Calculated properties

At the r2SCAN on HSE06 geometries level, Sn on In's site next to a vacancy of Zn in InGaZnO4 [P2/m] (Ga and Zn ordered in rows, charge 0, spin 1/2, on the In site with 6 O at a mean 2.19 Å, about C1 symmetry) (remark: this charge is never the stable one) shows a net spin on all the Ga atoms of -0.02 electrons, a net spin on all the In atoms of 0.00 electrons, a net spin on all the O atoms of 1.00 electrons, a net spin on all the Sn atoms of 0.00 electrons and a net spin on all the Zn atoms of 0.02 electrons.